Compound	Case	Method	Remark	Result
Mo(C6H6) on the (110) surface of molybdenum precovered with 11.4 oxygen atoms per nm²	cell cross-section 1.75 nm^2	r2SCAN+rVV10//rev-vdW-DF2	the same calculation in rev-vdW-DF2 missed its lab check on clean surfaces; the layer rearranges into a higher form than its reference, and a lower one may exist; the layer has a lower arrangement that the search missed	ΔE_f (vs. Mo(s), CH4(g), H2(g)) 6.78 eV
interstitial oxygen close to the interface between SiO2 and GaN(1-100)	5.4 Å into the GaN from interface 1, bonded to 4 Ga at charge +2, bonded to 1 Ga + 1 N at charge 0, Fermi level at the VBM of GaN, against O2 molecules	DFT-r2SCAN	one site in one model; includes a wider rearrangement of the stack; the defect moves or rebonds away from this site; not checked against measurements	formation energy (q = +2) -0.17 eV; formation energy (q = +1) 0.53 eV
near-interface V_Ge at SiO2/relaxed Si0.25Ge0.75(001)	4.7 Å into the Si0.25Ge0.75 from interface 2, site bonded to 3 Ge and 1 Si, Fermi level set to the Si0.25Ge0.75 valence-band maximum, relative to Ge	DFT-HSE06	one site in one model; includes a wider rearrangement of the stack; not converged with the cell's size; not checked against measurements	formation energy (q = -1) 3.44 eV; formation energy (q = -3) 4.91 eV; formation energy (q = -4) 6.09 eV
HCO* on dmpd-precovered Ru(0001) (1.3 dmpd/nm²)	1.59 nm² cell, dmpd: 2,4-dimethylpentadienyl	rev-vdW-DF2	this method missed its lab check on clean surfaces; an adsorbed state may be short-lived	ΔE_f (vs. CH4(g), H2O(g), H2(g)) 1.09 eV
O vacancy near the interface of orthorhombic Hf0.5Zr0.5O2(100) on amorphous Al2O3	5.1 Å into the amorphous Al2O3 from interface 2, at a site bonded to 3 Al, Fermi level at the VBM of orthorhombic Hf0.5Zr0.5O2, against O2 molecules	HISS	one site in one model; a lower structure may be missing; not checked against measurements	formation energy (q = +2) -1.12 eV
Cl-for-O substitution in amorphous Ga-Zn oxide with 2 Ga to every 1 Zn	replacing O at a site with unrelaxed neighbours Ga at 1.94 Å, Zn at 1.97 Å, Zn at 1.98 Å, Ga at 2.13 Å, Fermi level set at the CBM, relative to ½Cl2 and ½O2 reservoirs	HISS	a learned potential made the glass; not checked against measurements; one site in one model	defect formation energy, q = +1 2.74 eV; defect formation energy, q = -1 2.59 eV
atomic H adsorbed on Rh(211) precovered with 1.7 (MeCp) per nm²	cell cross-section 1.78 nm^2	RPBE//rev-vdW-DF2	the same calculation in rev-vdW-DF2 missed its lab check on clean surfaces; the layer has a lower arrangement that the search missed	formation energy E_f with respect to gaseous H2 -0.51 eV
Al(N(CH3)2)(EtCp) adsorbed on Al-terminated NiAl(100)	-	optB88-vdW//rev-vdW-DF2	the same calculation in rev-vdW-DF2 missed its lab check; an adsorbate's ring lies on the surface, and has nearly left its metal	formation energy ΔE_f with respect to solid aluminum and gaseous CH4, NH3 and H2 5.17 eV